DFT results

| formula | space group | system | method | remark | result |
|---|---|---|---|---|---|
| Mn substituting for Al at the Σ5 (210)[001] symmetric tilt grain boundary in CsCl-type NiAl | - | 5.45 solute atoms per nm² | DFT-PBEsol | - | μ(Mn solute) 3.38 μB |
| added hydrogen atom in amorphous Ti42C17N41 | - | in one cell, at the highest saddle of the easiest endless path, with nearby atoms N 1.30, Ti 1.83, Ti 2.10 Å away | DFT-r2SCAN | a learned potential made the glass | imaginary vibrational frequency of H in the fixed host, lowest of three modes 944 cm-1; H vibrational frequency (host atoms fixed, middle of three modes) 708 cm-1; highest of the three normal-mode frequencies of hydrogen in a rigid host 1576 cm-1 |
| MgO | Fm-3m | Pd on Mg's site, net spin 2 μB at charge 0 and 1 μB at charge -1 | DFT-r2SCAN | such energies were too low in their lab check | vertical emission energy for radiative capture of an electron by the defect in charge state 0 0.70 eV; vertical absorption energy for exciting an electron from the defect at charge -1 to the conduction band 3.29 eV; vertical transition energy for radiative hole capture, initial charge state -1 2.40 eV; vertical absorption energy for exciting a valence band electron to the defect at charge 0 4.99 eV |
| Ir(111) with one fcc-bound O atom per four top-layer Ir atoms (2×2 periodicity) | - | surface Ir atom (bonded to 9 Ir, and to Cl of the adsorbate; 1.2 Å below the adsorbate-free surface's top heavy atom; one of 2 alike) beside intact adsorbed NbCl5, coverage 0.98 per nm² | RPBE ΔSCF on r2SCAN+rVV10 geometries | its lab check passed, but had no case like this; partly dissociated, with a bond stretched by over 18%; at best metastable, as a reacted form is lower; a bond of the surface opens | E_B(Ir 4f7/2) (E_F = 0, calibrated to one experimental line) 60.51 eV; XPS chemical shift of Ir 4f7/2 from the substrate component -0.30 eV |
| monoclinic hafnium dioxide | No. 14 | substitutional niobium impurity at the hafnium site next to a substitutional yttrium impurity at the hafnium site (Nb_{Hf}–Y_{Hf}), charge -1, spin 1/2, about C1 symmetry, nucleus: O with 3 Hf at 2.10 to 2.28 Å and 1 Nb at 2.22 Å, 2.22 Å from the atom with the most spin | DFT-HSE06 | - | a_iso(¹⁷O) 0.46 MHz; electron–nuclear dipolar coupling constant T for ¹⁷O (A∥ = A_iso + 2T) -3.28 MHz; net spin within the atom's Voronoi cell 0.029 electrons; p contribution to the site's PAW-sphere spin magnetisation 0.006 electrons |
| NbAl3 (niobium trialuminide) | No. 139 | Ga solute, rich limits set by the pure elements or spontaneous vacancies, ignoring other compounds | DFT-r2SCAN | this method missed its lab check | activation energy for Al-vacancy-mediated diffusion at equilibrium under Nb-rich conditions, referenced to the most stable site 2.90 eV; equilibrium E_a for Al-vacancy-assisted diffusion from the ground-state site, Al-rich 3.54 eV |
| gas-phase protolysis RhCp(CO)2 + CH3SH → Rh(CH3S)(CO)2 + CpH | - | - | transition-state theory with Eckart tunneling on ωB97M-V//ωB97X-D3(BJ) | this method missed its lab check on rates; part of the path wasn't followed, so the barrier may be higher | base-10 logarithm of the limiting high-pressure rate constant k_∞ in cm³ molecule⁻¹ s⁻¹ at 100 °C -26.3; base-10 logarithm of the limiting high-pressure rate constant k_∞ in cm³ molecule⁻¹ s⁻¹ at 200 °C -23.9; base-10 logarithm of the limiting high-pressure rate constant k_∞ in cm³ molecule⁻¹ s⁻¹ at 300 °C -22.3; base-10 logarithm of the limiting high-pressure rate constant k_∞ in cm³ molecule⁻¹ s⁻¹ at 400 °C -21.1 |
| Al(N(CH3)2) adsorbed on Al/Rh-terminated RhAl(110) precovered with 4.0 Cl per nm² | - | 1.01 nm² cell | r2SCAN+rVV10//rev-vdW-DF2 | the same calculation in rev-vdW-DF2 missed its lab check on clean surfaces | E_f (vs. Al(s), CH4(g), NH3(g), H2(g)) 0.23 eV; ΔΔE_ads vs. clean surface (positive = weaker binding) 0.16 eV |
| low-cristobalite SiO2(101) carrying 4.9 single (Q³) SiOH groups per 100 Å² | - | reaction O-AlH2(NMe3)* + NH3 → O-AlH(NH2)(NMe3)* + H2 (co-reactant's ligand exchange; following O-H* + AlH3(NMe3) → O-AlH2(NMe3)* + H2; the grafted Al is bonded to one O of the surface), 1.63 nm² cell | r2SCAN+rVV10 | - | length of the new aluminum–nitrogen bond in the reaction product 1.81 angstrom; length of the new hydrogen–oxygen bond in the reaction product 1.00 angstrom |
| pristine (111) facet of Ag | - | ordered monolayer of the alkyne C14H26 (R-C≡CH → RCC* + ½ H2, R = dodecyl), 5.56 molecules per nm², 2 per cell | rev-vdW-DF2 | - | number of gauche torsions along the tails, N_g 0 per cell; mean count of surface attachment bonds 3.5 per molecule; average C–Ag bond length (molecule–surface) 2.38 angstrom |
| (V_O + H) complex near the SiO2/4H-SiC interface, polar faces | - | 0.7 Å into the amorphous SiO2 from interface 2, the C face, (000-1), of 4H-SiC against SiO2 | DFT-HSE06 | one site in one model; this method missed its lab check | 29Si isotropic hyperfine interaction at the main spin-bearing atom, charge state 0 -1387.5 MHz |
| bare W(110) | - | etch step CH3F(g) → CH3 (on 3 W) + F (on 1 W) (CH3F breaking its C-F bond), 1.13 nm² cell | RPBE//r2SCAN+rVV10 | not checked against measurements | ΔE from the separated reactants to the product -1.86 eV |